First-principles data

clean m-HfO2(001), F atom (bonded to S, and to Hf of the surface) of intact adsorbed SF6, adsorbed at an areal density of 0.95/nm² / HSE06 ΔSCF on r2SCAN+rVV10 geometries (remark: not checked against measurements; the surface is metastable, as it has a lower form) / ΔBE(F 1s) vs. F bonded to S in SF6(g) -0.55 eV